First-principles data

Ag segregated to the coincidence interface between Mo(001) and TiN(001), A = 0.79 nm² per solute, coincidence lattice of 8:9 surface meshes, azimuthal rotation 45°, TiN strained by -0.7% and -0.7% | r2SCAN (remark: not checked against measurements; an idealized interface, with no sites tried inside the TiN) | free-surface segregation energy from a substitutional site in bulk Mo (negative if bound) (solute on the Mo fracture surface): -2.49 eV